Simulation summary

| compound | symmetry | case | theory | surface energy [J/m²] |
|---|---|---|---|---|
| (11-20) As1 Ga2 P1 surface | P3m1, No. 156 | film 5.9 angstroms in thickness | PBEsol | 0.72 |